Computed values

Within GGA-PBEsol, ScZrW4 (space group No. 216) (-1.5% biaxial strain in the (111) plane) (remark: without LO-TO splitting) is found to have a highest zone-center phonon of 272 cm⁻¹.

Within GGA-PBEsol, NaCd2AlSe3S (space group No. 8) is found to have a bulk modulus of 44 GPa.

Within HSE06, TiNi2 (space group Cmcm) (+2% uniaxial strain along [010]) is found to have an energy relative to the unstrained cell of 1.516 meV/atom and a uniaxial stress, positive in tension of 1.829 GPa.

anti-CdI2-type dititanium oxide was studied in r²SCAN, where its phonon-limited resistivity at 300 K equals 19.6 μΩ cm.

Al3P2As (space group No. 115) (at 1 GPa) was studied in GFN1-xTB (tight binding), where its volume equals 21.2 Å³ per atom.

InGa2Al3As6 (space group No. 156) was studied in r2SCAN+SOC, where its volume equals 23.7 Å³ per atom.

In4Al3GaO12 (space group No. 2) was studied in GGA-PBEsol, where its lowest optical phonon at the zone centre (negative if imaginary) equals 92.77 cm⁻¹, its mean electronic relative permittivity equals 4.570 and its long-wavelength refractive index (mean over directions) equals 2.138.

Within PET-OMat-S (machine-learned potential), Ba2Ag3In (space group Cm) is found to have a volume of 30.3 Å³ per atom.

Within SOGGA, ordered Hf0.5Ti0.5Nb3 (space group No. 65) is found to have a volume of 17.6 Å³ per atom.

Within GGA-PBEsol, BaIrSiO6 (space group No. 149) (remark: doubtful; without LO-TO splitting) is found to have a highest zone-center phonon of 735 cm⁻¹.

ZnSiN2 (space group R-3m) was studied in PBEsol+D3(BJ) (remark: doubtful: it includes the strain energy of another functional's geometry), where its formation energy equals -0.59 eV per atom.

Within r²SCAN, Hg2Cd3S4Se (space group R3m) is found to have a formation energy of -0.58 eV per atom.